{"compound": "amorphous InGaZnO4 with a surface OH density of 6.9 nm⁻²", "system": "band of the symmetric C-H stretch of CH3 bonded to Ga (one mode per cell) at the reacting site after the step O-GaMe2* + H2O → O-GaMe(OH)* + CH4 (earlier: GaMe3 binds at O-H and loses Me as CH4), simulation cell of 1.2 nm²", "method": "PBEsol", "remark": "not checked against measurements; one small patch, and a learned potential made the glass; the product may have lower forms; rough, from few k-points", "in-plane IR intensity per cell (x + y) [km/mol]": 0.1}
{"compound": "amorphous InGaZnO_x (In/Ga/Zn molar ratio 3/2/1)", "system": "O atom (bonded to 1 In, 1 Ga and 1 Zn; 3.80 Å from the defect) at interstitial H (charge -1; as H on metal; nearest metals In at 1.8 Å, Ga at 2.0 Å, Zn at 2.0 Å, Ga at 2.8 Å and Ga at 3.1 Å)", "method": "r2SCAN", "remark": "not checked against measurements; a learned potential made the glass; usually not the lowest form at this charge; without the cell's charged background, about 0.2 eV higher per unit of positive charge; with the core hole its sign may differ", "initial-state O 1s core-level binding energy shift relative to the O average in the defect-free film [eV]": -0.30, "defect-induced initial-state shift in the O 1s binding energy of the same atom [eV]": 0.06}
{"compound": "a-In2O3", "system": "O atom (of a hydroxyl; neighbours In at 2.23 Å (which has 5 O), In at 2.27 Å (6 O), In at 2.42 Å (6 O); H at 0.993 Å; 0.99 Å from the defect) at interstitial H (charge -1; as a hydroxyl; nearest metals In at 2.6 Å, In at 2.7 Å, In at 2.7 Å, In at 2.8 Å and In at 2.9 Å)", "method": "LAK on r²SCAN geometries", "remark": "such values missed their lab check; a learned potential made the glass; it may ionize in a larger cell; metals trap two of the electrons, and in HSE06 such forms are almost never as stable as charge +1; includes a lasting rearrangement of the glass", "¹⁷O quadrupole coupling constant (C_Q) [MHz]": -4.16, "EFG asymmetry parameter η": 0.10}
{"compound": "O_i near the Al2SiO5/GaN(0001) interface", "system": "5.4 Å into the GaN from interface 2, the N face, (000-1), of GaN against Al2SiO5, bonded to 4 Ga at charge +2, bonded to 3 Ga at charge -2", "method": "TASK", "remark": "one site in one model; the same calculation in HSE06 missed its lab check", "energy of the 0/-2 transition level relative to the valence-band edge of GaN [eV]": 2.29}
{"compound": "beta-Ga2O3", "space_group": "C2/m", "system": "Ga vacancy adjacent to F substituting for O (V_Ga–F_O), with the Ga site 4-coordinated by O (⟨d⟩ = 1.84 Å) and the O site 3-coordinated by Ga (⟨d⟩ = 1.91 Å), net spin moment 3 μ_B at q = +1, 2 μ_B at q = 0, q = +1 metastable", "method": "r2SCAN", "remark": "one charge would lose its carrier to a band; the host also self-traps holes; from an extrapolated curve; such barriers missed their lab check, and real ones can be far lower", "ΔEb for hole capture, q = 0 (classical, from potential energy curves along the configuration coordinate) [eV]": 0.19, "Marcus barrier height for hole trapping at the defect with charge 0 [eV]": 0.19}
{"compound": "bare Co(0001)", "system": "reaction Ti(NMe2)3* → Ti(NMe2)2* + NMe2* (further dissociation; following Ti(NMe2)4 → Ti(NMe2)3* + NMe2*; the grafted Ti is bonded to three Co of the surface), 0.84 nm² cell", "method": "rev-vdW-DF2//r²SCAN+rVV10", "remark": "not checked against measurements", "ΔrE [eV]": 1.04, "ΔE to the best-site product found [eV]": 0.66}
{"compound": "zinc-blende GaP", "space_group": "F-43m", "system": "As on Ga's site, charge -1, spin 1/2, about C3v symmetry, nucleus: P with 3 Ga at 2.33 to 2.35 Å and 1 As at 2.42 Å, 2.42 Å from the atom with the most spin, mean of 3 alike", "method": "DD-PBE0 on HSE06 geometries", "remark": "a mean over unlike nuclei or directions", "N↑ − N↓ in the atom's Voronoi cell [electrons]": 0.120}
{"compound": "SiO2 on Si(111)", "system": "Si atom (bonded to 4 O at 1.60 to 1.63 Å; 3.7 Å from the defect's centre; 1.7 Å into the amorphous SiO2 from the interface) at interstitial H (charge 0; spin moment 1 μB; 2.0 Å into the amorphous SiO2 from the interface) in a stack", "method": "PBEsol ΔSCF on HSE06 geometries", "remark": "atoms' shifts narrowly missed their lab check; one small model of the interface; the mean of any spin-split line; a bond of the stack has broken; the frozen core made Si's shifts 12% too large in test molecules; includes this model's interface dipole", "Si 2p XPS chemical shift from the mean binding energy inside the defect-free silicon [eV]": 3.06}
{"compound": "uncoated rutile-phase TiO2(110)", "system": "ordered monolayer of the phosphonic acid C11H26NO3P (R-PO(OH)2 → RPO3H* + H*, R = 11-aminoundecyl, H* on a surface anion), areal density 2.61 nm⁻², 1-molecule supercell", "method": "r²SCAN+rVV10 on rev-vdW-DF2 geometries", "remark": "this kind of calculation missed its lab check; sensitive to the slab's thickness; such changes were mostly too negative", "work function shift relative to the uncoated surface, from the vacuum potential step in the absence of band bending [eV]": -1.32}
{"compound": "Cl_N substitutional defect at the (10-12) twin boundary in WC-type TaN", "system": "ground-state solute position, one solute per 0.69 nm² of boundary", "method": "r2SCAN", "minimum Cl-Ta distance from the solute [Å]": 2.36, "minimum Cl-N distance from the solute [Å]": 2.82, "Bader charge of solute Cl [e]": -0.86, "Voronoi volume of the Cl solute [Å^3]": 13.2}
{"compound": "hafnium boride HfB2", "space_group": "P6/mmm", "system": "C interstitial defect (C_i), ground-state configuration, C adjacent to 2 B", "method": "r2SCAN", "nearest C–B separation [Å]": 1.39, "C offset from the nearest ideal B position [Å]": 0.90}
{"compound": "tetragonal (P42/nmc) Hf0.5Zr0.5O2 with Se on 1.56% of the anion sites", "system": "stress-free, one quasi-random Hf16Zr16O63Se cell", "method": "HSE06 on r²SCAN+rVV10 geometries", "remark": "the same calculation in r2SCAN+rVV10 missed its lab check; the tetragonal cell is distorted, and is tetragonal only on average", "relative energy (polar Pca2_1 phase = 0) [meV per formula unit]": 48.2}
{"compound": "gallium arsenide GaAs", "space_group": "F-43m", "system": "Ga-site Au at a perfect 60° dislocation with Ga core, Burgers vector 1/2⟨110⟩, line along ⟨110⟩, glide plane (111), core structure: glide set, with a 5/7 ring and a single period, one defect per 16.0 Å of line", "method": "HSE06 on r²SCAN geometries", "remark": "the same calculation in r2SCAN missed its lab check in Si; includes the potential of a charged line, which depends on the cell", "binding energy to the dislocation (positive = attractive) for a mid-gap Fermi level, charge state -2 at the core and -1 in the bulk [eV]": 1.58, "Eb to the dislocation (q = -2, Eb > 0 attractive) [eV]": 1.60}
{"compound": "amorphous In-Ga-Zn oxide (In:Ga:Zn = 2:3:1)", "system": "In atom (bonded to 4 O and 1 H; to 4 O without the defect; 1.87 Å from the defect) at an O vacancy holding two H (charge +2; as one H on metal and a hydroxyl; the missing O was bonded to 2 In and 1 Ga; nearest metals Ga at 1.8 Å, In at 2.1 Å, In at 2.5 Å, Ga at 2.9 Å and Zn at 3.1 Å)", "method": "r2SCAN", "remark": "such values missed their lab check, which had only other elements; a learned potential made the glass", "nuclear quadrupole interaction constant C_Q(¹¹⁵In) [MHz]": -393, "EFG asymmetry parameter η": 0.15}
{"compound": "alpha-Al2O3", "space_group": "R-3c", "system": "Ca on Al's site next to interstitial Cu, charge +1, spin 1/2, about C1 symmetry, nucleus: Al with 6 O at 1.81 to 2.01 Å and 1 Cu at 2.23 Å, 2.23 Å from the atom with the most spin", "method": "PBEsol on HSE06 geometries", "quadrupole coupling constant CQ(²⁷Al) [MHz]": -2.50, "N↑ − N↓ in the atom's Voronoi cell [electrons]": -0.003}
{"compound": "pristine Rh(111)", "system": "ordered monolayer of the amine C18H39N (R-NH2 → RNH2*, R = octadecyl), areal density 4.02 nm⁻², 1-molecule supercell", "method": "optB88-vdW on rev-vdW-DF2 geometries", "remark": "not checked against measurements; noisy by about 0.05 eV", "work function Φ of the uncoated substrate [eV]": 5.46}
{"compound": "polar orthorhombic (Pca21) ZrO2 with Ga on 3.12% of the cation sites and V on 3.12% of the cation sites", "system": "stress-free, one quasi-random Zr30GaVO64 cell, uniform polarization reversal with the polar and spacer layers swapping roles", "method": "r²SCAN+rVV10", "remark": "not checked against measurements", "ferroelectric switching barrier [meV per formula unit]": 18.1, "energy of the switched state relative to the initial state, with the dopant sites unchanged [meV per formula unit]": -1.0, "spontaneous polarisation along c, taken as half the switched charge [μC/cm2]": 45.9}
{"compound": "one Ta adatom on strained Ir(111) (εxx = εyy = +3%)", "method": "RPBE", "remark": "not checked against measurements", "hopping diffusion barrier E_hop along the lowest-barrier direction [eV]": 0.562}
{"compound": "the gas-phase abstraction GeCl2 + SiCl3 → GeCl + SiCl4", "method": "transition-state theory with Eckart tunneling on CCSD(T)//ωB97X-D3(BJ)", "remark": "this method's rates of abstraction were about tenfold off measurements; overstated, as the saddle lies below the reactants; its basis overbinds saddles with such heavy atoms, so the barrier is probably too low", "common logarithm of the high-pressure limiting rate coefficient in cm³ molecule⁻¹ s⁻¹ at 100 °C": -12.1, "common logarithm of the high-pressure limiting rate coefficient in cm³ molecule⁻¹ s⁻¹ at 200 °C": -12.7, "common logarithm of the high-pressure limiting rate coefficient in cm³ molecule⁻¹ s⁻¹ at 300 °C": -13.1, "common logarithm of the high-pressure limiting rate coefficient in cm³ molecule⁻¹ s⁻¹ at 400 °C": -13.4}
{"compound": "bare Mo(110) surface", "system": "band of the C-C stretch of CH3 bonded to C (mixed with the symmetric N-C stretch of CH bonded to two C and N; the 3rd highest in wavenumber of 3 such; one mode per cell) at the reacting site after the step SiH3(NiPr2) → SiH3* + NiPr2*, simulation cell of 1.1 nm²", "method": "PBEsol", "remark": "the product may have lower forms", "average length of the bonds undergoing the stretching vibration [Å]": 1.523}
{"compound": "InAlP2 (P-4m2) with Cd on 12.5% of the In sites (1.4×10²¹ cm⁻³)", "system": "ordered alloy, periodic array of neutral dopants, at the undoped r2SCAN lattice", "method": "r2SCAN", "remark": "not checked against measurements", "Δ(E_VBM − EF) on switching on spin-orbit coupling for the pristine host in the rigid-band approximation (RBA) at the same p-type carrier density [eV]": 0.026}
{"compound": "magnesium oxide MgO", "system": "Fe substituting for Mg (Fe_Mg), net magnetization 4 μB (q = 0), 3 μB (q = -1)", "method": "HSE06 + one-dimensional multiphonon theory", "remark": "other routes probably dominate; such values missed their lab check badly, and real capture can be far faster", "σn (direct multiphonon, 300 K, q = 0) [cm²]": 9.3e-21, "σn (direct multiphonon, 150 K, q = 0) [cm²]": 9.8e-21, "σn (direct multiphonon, 450 K, q = 0) [cm²]": 1.1e-20, "electron trapping coefficient at room temperature via direct multiphonon emission, trap charge state 0 prior to capture [cm³/s]": 1.8e-13, "thermal activation energy of σn near 300 K, electron capture at q = 0 [eV]": 0.01}
{"compound": "the reaction Al(CH3)3F* + WOF3* → Al(CH3)2F* + WO(CH3)F3* on W(110)", "method": "harmonic transition-state theory on optB88-vdW//rev-vdW-DF2", "remark": "the same calculation in rev-vdW-DF2 missed its lab check on barriers; a pose with a barely broken bond is lower; a lower path, on which other bonds change too, may exist; further bonds break past the saddle", "log10 of the forward rate constant in site⁻¹ s⁻¹ at 200 °C and unit coverages": -1.5, "log10 of the forward rate constant in site⁻¹ s⁻¹ at 300 °C and unit coverages": 1.1, "log10 of the forward rate constant in site⁻¹ s⁻¹ at 400 °C and unit coverages": 2.9}
{"compound": "amorphous InGaZnO_x (In/Ga/Zn molar ratio 1/3/2)", "system": "O atom (bonded to 3 Ga at 1.83 to 2.02 Å), sample 6, generated by quenching, no defect introduced", "method": "r2SCAN", "remark": "such values missed their lab check; a learned potential made the glass", "¹⁷O quadrupole coupling constant (C_Q) [MHz]": 3.29, "EFG asymmetry parameter η": 0.36}